Calculated properties

Calculations on Se incorporated on the O sublattice (SeO) in baddeleyite (zirconia) (charge +3, spin 1/2, on the O site with 3 Zr at a mean 2.09 Å, about C1 symmetry, nucleus: Zr with 6 O at 2.03 to 2.33 Å and 1 Se at 2.98 Å, 2.98 Å from the atom with the most spin) with hybrid DFT (HSE06) (remark: this charge is never the stable one; the isotropic part is numerically unsure by about 3 MHz; the isotropic part lacks core polarization) yield a smallest-magnitude principal value of the ⁹¹Zr hyperfine tensor of -2.10 MHz, an intermediate-magnitude principal value of the ⁹¹Zr hyperfine tensor of -2.99 MHz and a ⁹¹Zr hyperfine interaction tensor eigenvalue of greatest magnitude of -18.3 MHz.
Calculations on a complex of an interstitial H atom and La incorporated on the Zr sublattice (H_i–La_Zr) in zircon (ZrSiO4) (charge +2, spin 1, about C1 symmetry, nucleus: Zr with 8 O at 2.05 to 2.31 Å, 8.31 Å from the atom with the most spin) with hybrid DFT (HSE06) (remark: the defect's images may have set the spin's place; the isotropic part is numerically unsure by about 3 MHz; the isotropic part lacks core polarization) yield a smallest-magnitude principal value of the ⁹¹Zr hyperfine tensor of 4.82 MHz, an intermediate-magnitude principal value of the ⁹¹Zr hyperfine tensor of 5.29 MHz and a ⁹¹Zr hyperfine interaction tensor eigenvalue of greatest magnitude of 5.71 MHz.
With hybrid DFT (HSE06), we obtain for Pt incorporated on the Hf sublattice (PtHf) in HfZrO4 (HZO) (space group Pc, no. 7) (polar orthorhombic phase, Hf and Zr in alternate (001) planes, charge -3, spin 1/2, about C1 symmetry, nucleus: Zr with 7 O at 2.07 to 2.32 Å, 3.9 Å from the atom with the most spin) (remark: hardly checked against measurements for such a metal; this charge is never the stable one; the isotropic part is numerically unsure by about 3 MHz; the isotropic part lacks core polarization) a smallest-magnitude principal value of the ⁹¹Zr hyperfine tensor of -4.37 MHz, an intermediate-magnitude principal value of the ⁹¹Zr hyperfine tensor of -5.13 MHz and a ⁹¹Zr hyperfine interaction tensor eigenvalue of greatest magnitude of -9.41 MHz.
Calculations on a complex of an interstitial Na atom and Zr incorporated on the Si sublattice (Na_i–Zr_Si) in α-quartz silica (charge 0, spin 1/2, about C1 symmetry, nucleus: Zr with 4 O at 1.97 to 2.06 Å, part of the defect and with the most spin) with hybrid DFT (HSE06) (remark: hardly checked against measurements for such a metal; this charge is never the stable one; much of the isotropic part may be the PAW potential's error; the isotropic part is numerically unsure by about 3 MHz; the orbital term is left out, and may be large; the isotropic part lacks core polarization) yield a smallest-magnitude principal value of the ⁹¹Zr hyperfine tensor of -143 MHz, an intermediate-magnitude principal value of the ⁹¹Zr hyperfine tensor of -176 MHz and a ⁹¹Zr hyperfine interaction tensor eigenvalue of greatest magnitude of -190 MHz.
With hybrid DFT (HSE06), we obtain for a complex of Zr incorporated on the Al sublattice and Ti incorporated on the Al sublattice (ZrAl–TiAl) in AlN (aluminum nitride) (charge 0, spin 1, about Cs symmetry, nucleus: Zr with 5 N at 2.03 to 2.70 Å, part of the defect, 2.81 Å from the atom with the most spin) (remark: hardly checked against measurements for such a metal; the ground state is unsure; much of the isotropic part may be the PAW potential's error; the isotropic part is numerically unsure by about 3 MHz; the orbital term is left out, and may be large; the isotropic part lacks core polarization) a smallest-magnitude principal value of the ⁹¹Zr hyperfine tensor of 2.10 MHz, an intermediate-magnitude principal value of the ⁹¹Zr hyperfine tensor of 16.4 MHz and a ⁹¹Zr hyperfine interaction tensor eigenvalue of greatest magnitude of 16.8 MHz.